scalar-relativistic ωB97M-V gives the Se–Re pair (neutral atoms, isolated) (lowest-energy electronic solution found, vs. two non-interacting atoms) (remark: not checked against measurements; lacks spin-orbit coupling, which matters here) an interatomic potential at 1 Å of 200.0 eV, an interatomic potential at 1.1 Å of 126.8 eV, an interatomic potential at 1.2 Å of 80.84 eV, an interatomic potential at 1.3 Å of 50.94 eV, an interatomic potential at 1.4 Å of 31.13 eV and an interatomic potential at 1.5 Å of 18.32 eV.